Simulation summary

[r²SCAN] V-Pt-Ni compound VPt2Ni2 (No. 12): a-axis lattice constant = 8.303 Å, cell parameter along the b axis = 3.690 Å, unit-cell edge length c = 5.875 Å, ρ_calc = 14.41 g/cc, mean distance to the closest neighbouring atom = 2.567 Å, conventional unit cell angle β = 134.4 °